InAl3N4 (space group P3m1), -1% biaxial strain in the (0001) plane by GGA-PBEsol -> static dielectric constant ε_0 9.6
LaLuO3 (space group P3m1), pressure: 8 GPa by GGA-PBE -> static dielectric constant ε_0 19.3 [experimental value: LaLuO3 (perovskite, Pnma) at ambient pressure: static permittivity 22 (single crystal)]
CsAu (space group Pm-3m), -0.75% strain applied along the [111] axis by LDA (remark: doubtful) -> static dielectric constant ε_0 9.9
15R-SiC, +2.4% biaxial strain parallel to (0001), zero out-of-plane strain by GGA-PBEsol -> static dielectric constant ε_0 10.8 [experimental value: unstrained SiC (15R, R3m): static permittivity 9.7 (in the basal plane)]
w-BN, under uniaxial strain of +3% in the [11-20] direction, other dimensions fixed by GGA-PBEsol -> static dielectric constant ε_0 7.0 [experimental value: unstrained BN (phase not stated): static permittivity 7.1 (298 K, from infrared measurement)]
zinc-blende AlAs (space group F-43m) by RPBE+D4 -> static dielectric constant ε_0 10.9 [experimental value: static permittivity 10.06 (zincblende)]
ordered Sn0.2Si0.8C (space group P3m1), +4.5% strain applied along the [11-20] axis by GGA-PBEsol -> static dielectric constant ε_0 11.5
Ba2SrTi3O9 (space group P3m1) by GGA-PBE -> static dielectric constant ε_0 46.7
Ba2SrWO6 (space group R-3) by GGA-PBEsol -> static dielectric constant ε_0 31.5
Mg2CdZnO4 (space group P3m1) by GGA-PBE (remark: doubtful) -> static dielectric constant ε_0 8.7
hexagonal LiIO3 by GGA-PBE -> static dielectric constant ε_0 8.3 [experimental value: static permittivity 6.6 (for longitudinal-wave transducer element)]
rutile (TiO2), pressure: 12 GPa by GGA-PBE (remark: doubtful) -> static dielectric constant ε_0 176.9 [experimental value: TiO2 (rutile, P42/mnm) at ambient pressure: static permittivity 173 (single crystal, along the principal crystal axis)]
ordered Ge0.5Si0.5O2 (space group Cmmm), -2% strain applied along the [100] axis by GGA-PBEsol -> static dielectric constant ε_0 12.0
HgGa2S4 (space group I-4), keeping the HgGa2Se4 lattice by GGA-PBE (remark: doubtful) -> static dielectric constant ε_0 15.4
TiSn3O8 (space group Cmmm) by GGA-PBEsol -> static dielectric constant ε_0 20.8
ordered ZnS0.5Se0.5 (space group P-4m2), +1.5% biaxial strain parallel to (110), zero out-of-plane strain by GGA-PBE -> static dielectric constant ε_0 10.6